polar orthorhombic (Pca21) ZrO2 with In on 6.25% of the cation sites and compensating vacancies on 1.56% of the O sites, (111) film at -2% biaxial strain, one quasi-random Zr30In2O63 cell
functional: r2SCAN+rVV10
remark: not checked against measurements
⟨ε^S⟩, static relative permittivity: 23.9
static dielectric constant normal to the film at fixed strain: 25.0
orientationally averaged ε∞: 5.00
static k value along the long a-axis at fixed strain: 19.9
static relative permittivity εr along the b axis at constant strain: 24.3
low-frequency dielectric constant along [001], the polar axis, at constant strain: 27.5

monoclinic (P21/c) HfO2 with La on 12.5% of the cation sites and compensating vacancies on 3.12% of the O sites, with the dopants clustered on neighbouring sites, unstrained Hf28La4O62 supercell
functional: DFT-LDA
⟨ε^S⟩, static relative permittivity: 19.9
minimum principal static dielectric constant (clamped, constant strain): 17.1
intermediate principal static dielectric constant (strain-clamped): 21.1
highest principal static relative permittivity at constant strain: 21.4

(Er, Ta) co-doped anatase TiO2 (1 Er_Ti + 1 Ta_Ti in 8 f.u.), most stable configuration found, cell and ions fully relaxed, P1 symmetry, ideal anatase axes (a ≤ b), single-domain response at fixed strain, T = 0 K
functional: DFT-LDA
remark: the same calculation in r2SCAN+rVV10 missed its lab check; a very soft mode makes the permittivity uncertain along one axis; the cell is polar, so this may be a frozen ferroelectric's response
mean static dielectric constant ε0: 70.5
a-axis static dielectric constant: 51.0
static permittivity in the b direction: 138
c-axis static κ: 21.9

tetragonal (P42/nmc) ZrO2 with Ge on 6.25% of the cation sites, clamped to the polar phase's (111) plane at +3% biaxial strain, in its own lowest orientation, one quasi-random Zr30Ge2O64 cell
functional: GGA-PBEsol
remark: the same calculation in r2SCAN+rVV10 missed its lab check; the tetragonal cell is distorted, and is tetragonal only on average
⟨ε^S⟩, static relative permittivity: 36.8
static ε^S33 in the film frame, fourfold axis at ~55° to the film normal: 28.9
minimum principal static dielectric constant (clamped, constant strain): 21.2
intermediate principal static dielectric constant (strain-clamped): 32.3
highest principal static relative permittivity at constant strain: 56.7

Ge-doped rutile TiO2 (1 Ge replacing Ti in 8 formula units), monodomain P1 phase at 0 K, epitaxially strained in the (101) plane to match SnO2, ideal rutile parent axes, fixed-strain conditions
functional: r2SCAN+rVV10 with PBEsol's Born charges and ε∞
remark: this method missed its lab check; the cell is polar, so this may be a frozen ferroelectric's response; undoped rutile TiO2 comes out much too soft
mean static dielectric constant ε0: 68.2
out-of-plane ε(0): 71.7
a-axis static dielectric constant: 61.5
static permittivity in the b direction: 64.0
c-axis static κ: 79.1

P42/nmc-phase HfO2 whose cation sites are 6.25% Gd and whose O sites are 1.56% vacant, the vacancies compensating the dopant, lattice-matched to the polar phase's (111) plane under -2% biaxial strain, own minimum-energy orientation, cation disorder from a single Hf30Gd2O63 SQS
functional: r²SCAN
remark: the same calculation in r2SCAN+rVV10 missed its lab check; the tetragonal cell is distorted, and is tetragonal only on average; linear only in small fields
⟨ε^S⟩, static relative permittivity: 26.6
static ε^S33 in the film frame, fourfold axis at ~55° to the film normal: 22.4
minimum principal static dielectric constant (clamped, constant strain): 18.0
intermediate principal static dielectric constant (strain-clamped): 24.9
highest principal static relative permittivity at constant strain: 37.0

polar o-ZrO2 (Pca21) with 12.5% Al on the cation sublattice, 3.12% compensating vacancies on the O sublattice and sequential dopant filling of neighboring cation planes normal to the a axis, unstrained Zr28Al4O62 supercell
functional: HSE
remark: the polar phase is strongly distorted; the cell is held, and may deform if free; linear only in small fields
⟨ε^S⟩, static relative permittivity: 39.9
static k value along the long a-axis at fixed strain: 20.4
static relative permittivity εr along the b axis at constant strain: 31.0
low-frequency dielectric constant along [001], the polar axis, at constant strain: 68.4

anatase-phase TiO2 with 4 Al substituted for Ti and 2 O atoms removed in a cell of 8 formula units, most stable configuration found, cell and ions fully relaxed, P1 symmetry, ideal anatase axes (a ≤ b), single-domain response at fixed strain, T = 0 K
functional: r2SCAN+rVV10 with PBEsol's Born charges and ε∞
remark: this method missed its lab check; the anatase cell is probably only metastable; the anatase cell is partly reconstructed
mean static dielectric constant ε0: 16.2
a-axis static dielectric constant: 11.6
static permittivity in the b direction: 20.2
c-axis static κ: 16.8